Calculated properties

Task: estimate the OFR2 result for L12 NiAu3.
Answer: E_f 0.10 eV per atom

Q: What does SevenNet-0 (machine-learned potential) give for NiAs-type VS (P63/mmc)?
A: The E_f is -0.87 eV per atom.
Experiment gives it a formation enthalpy of -188 kJ/mol (B8, 298 K).